First-principles data

According to r2SCAN+rVV10, the (100) surface of Rb2SrBr4 in Pbam has a surface energy of 0.3 J/m².
At the DFT (r2SCAN) level, the (02-21) InB₃O₆ surface in R3, No. 146 shows a surface energy of 0.8 J/m².